First-principles data

Σ11 (113)[1-10] symmetric tilt grain boundary in diamond-cubic Si / DFT (PBEsol) (remark: from thin grains and few k-points, so it can be tenths of an eV off) / highest occupied level relative to the bulk VBM: -0.08 eV / lowest empty level referenced to the bulk CBM: 0.13 eV
NbN (Fm-3m), in tension along [110], other stresses relaxed / r2SCAN meta-GGA (remark: in r2SCAN the structure is unstable, or nearly so, even before it's strained) / separation of the niobium–nitrogen neighbours most extended by the load at 6.9% applied tensile strain: 2.238 angstrom / separation of the niobium–nitrogen neighbours most extended by the load at 7.2% applied tensile strain: 2.239 angstrom / separation of the niobium–nitrogen neighbours most extended by the load at 7.5% applied tensile strain: 2.240 angstrom
scission of surface-bound CHOH into surface-bound CH and OH on the Co/Si termination of CoSi(100) / harmonic transition-state theory on optB88-vdW//rev-vdW-DF2 (remark: the same calculation in rev-vdW-DF2 missed its lab check on barriers) / log10 of the rate constant of the forward reaction in s⁻¹ at 200 °C: 5.5 / log10 of the rate constant of the forward reaction in s⁻¹ at 300 °C: 6.8 / log10 of the rate constant of the forward reaction in s⁻¹ at 400 °C: 7.7 / log10 of the backward rate constant in site⁻¹ s⁻¹ at 300 °C and unit coverages: -2.7
amorphous In-Ga-Zn oxide (In:Ga:Zn = 1:2:1), O atom (bonded to 3 In and 1 Ga; to 2 In and 1 Ga without the defect; 2.58 Å from the defect) at interstitial H (charge -1; as H on metal; nearest metals In at 1.8 Å, In at 2.6 Å, In at 3.2 Å, In at 3.4 Å and Ga at 3.4 Å) / r2SCAN meta-GGA (remark: not checked against measurements; a learned potential made the glass; usually not the lowest form at this charge; without the cell's charged background, about 0.2 eV higher per unit of positive charge; with the core hole its sign may differ) / initial-state O 1s core-level binding energy shift relative to the O average in the defect-free film: 0.21 eV / initial-state O 1s core-level binding energy shift relative to the same atom in the defect-free structure: -0.19 eV
α-cristobalite SiO2(101) with 4.9 single silanols per nm², band of the bend of OH bonded to Si (one mode per cell) at the reacting site after the step O-HfCl3* + H2S → O-HfCl2(SH)* + HCl (earlier: HfCl4 binds at O-H and loses Cl as HCl), 1.6 nm² cell / rev-vdW-DF2 (remark: such values missed their lab check in r2SCAN+rVV10; the product may have lower forms) / ν̃_harm: 1006 cm-1
TaN (P-6m2), Ag on N's site, rich limits set by the pure elements or spontaneous vacancies, ignoring other compounds / optB86b-vdW on r2SCAN geometries (remark: not checked against measurements; may not be converged with the cell's size) / E_sol(Ag), Ta-rich, μ_Ag = E_bulk(Ag): 9.66 eV / E_sol(Ag), N-rich, μ_Ag = E_bulk(Ag): 12.33 eV
gaseous TiCpCl, name: chloro(cyclopentadienyl)titanium / ωB97M-V without VV10//ωB97X-D3(BJ) / net dipole moment: 3.45 D
amorphous In-Zn oxide (In:Zn = 5:1), O atom (neighbours In at 2.06 Å (which has 5 O), In at 2.16 Å (5 O), In at 2.32 Å (6 O); 2.36 Å from the defect) at an O vacancy (charge +2; the missing O was bonded to 4 In; nearest metals In at 2.1 Å, In at 2.2 Å, In at 2.4 Å, In at 2.8 Å and In at 3.6 Å) / r2SCAN meta-GGA (remark: such values missed their lab check; a learned potential made the glass; the sign means little, as η is near 1) / ¹⁷O QCC (C_Q): 5.14 MHz / EFG asymmetry parameter η: 0.91
V_Si near the interface of Si0.75Ge0.25 grown pseudomorphically on Si(001), 2.1 Å into the Si0.75Ge0.25 from interface 1, at a site bonded to 4 Si, Fermi level at the VBM of Si0.75Ge0.25, against Si / r2SCAN meta-GGA (remark: one site in one model; not checked against measurements) / formation energy of the -1 charge state: 4.11 eV / formation energy of the -2 charge state: 4.51 eV
amorphous InGaZnO4, O atom (bonded to 2 Ga and 1 Zn; 2.76 Å from the defect) at an O vacancy holding one H (charge -1; as H on metal; the missing O was bonded to 2 Ga and 1 Zn; nearest metals Ga at 1.9 Å, Zn at 2.5 Å, Ga at 2.9 Å, Ga at 3.1 Å and In at 3.6 Å) / r2SCAN meta-GGA (remark: not checked against measurements; a learned potential made the glass; metals trap two of the electrons, and in HSE06 such forms are almost never as stable as charge +1; includes a lasting rearrangement of the glass; without the cell's charged background, about 0.2 eV higher per unit of positive charge; with the core hole its sign may differ) / initial-state O 1s core-level binding energy shift relative to the O average in the defect-free film: 0.01 eV / initial-state O 1s core-level binding energy shift relative to the same atom in the defect-free structure: 0.26 eV
hydrolytic cleavage of the silicon–oxygen bond of the SiO2 model compound Si(OSiH3)2Cl-OSiH3 by H2O in an aqueous medium, associative mechanism, in pure water, 3 extra water molecules treated explicitly / PBE0-D3(BJ)/SMD//B3LYP-D4 (remark: this method missed its lab check) / relative Gibbs energy of TS4 (Si-O bond breaking, 25 °C, separated reactants set to zero): 60.9 kJ mol⁻¹ / ΔG_PC relative to isolated reactants (T = 25 °C): 25.0 kJ mol⁻¹
NbI4 + CH3I abstraction channel of the gas-phase NbI5 + CH3 reaction / r2SCAN-D4//ωB97X-D3(BJ) (remark: the same calculation in ωB97M-V missed its lab check on transition metals' reaction enthalpies) / enthalpy of reaction at 298 K: -83.0 kJ mol⁻¹
copper (Cu) (#225) / r2SCAN + Boltzmann transport / phonon-limited electrical resistivity at 295 K: 1.66 micro-ohm cm / phonon-limited electrical resistivity at 373 K: 2.14 micro-ohm cm / phonon-limited electrical resistivity at 673 K: 3.96 micro-ohm cm
clean CoSi2(111) surface with Si–Co–Si trilayer termination, surface Si atom (bonded to 3 Co and 2 Si, and to C of the adsorbate; level with the adsorbate-free surface's top heavy atom; one of 2 alike) beside intact adsorbed thiophene, surface concentration Γ = 0.91 nm⁻² / r2SCAN ΔSCF on r2SCAN+rVV10 geometries (remark: its lab check passed, but had no case like this) / Si 2p3/2 core-level binding energy (CLBE, Fermi-level reference, aligned to one measured peak): 99.23 eV / Si 2p3/2 CLS relative to the substrate component: -0.16 eV / initial-state component of the Si 2p3/2 binding energy shift with respect to the substrate line: -0.13 eV / final-state contribution to the Si 2p3/2 core-level shift relative to the substrate peak: -0.03 eV
clean Cu2O(111), ordered monolayer of the phosphonic acid C4H11O3P (R-PO(OH)2 → RPO3H* + H*, R = butyl, H* on a surface anion) / r2SCAN+rVV10 on rev-vdW-DF2 geometries (remark: this kind of calculation missed its lab check; a non-stoichiometric surface may be more stable; at one density or more, not every molecule is bonded to the surface; at one density or more, protons moved, so the layer isn't quite the equation's product; at one density or more, includes a rearrangement of the surface) / molecular surface concentration (3.23 or 4.84, whichever has the lower energy per molecule): 3.23 molecules/nm²
isolated Ga⁰–Mo⁰ atom pair, lowest-lying state found, central collision (b = 0), energy in the centre-of-mass frame / scalar-relativistic ωB97M-V (remark: not checked against measurements) / turning-point distance for a collision energy of 1 eV: 2.010 angstrom / turning-point distance for a collision energy of 3 eV: 1.842 angstrom / turning-point distance for a collision energy of 10 eV: 1.604 angstrom / turning-point distance for a collision energy of 30 eV: 1.362 angstrom / turning-point distance for a collision energy of 100 eV: 1.081 angstrom / turning-point distance for a collision energy of 300 eV: 0.836 angstrom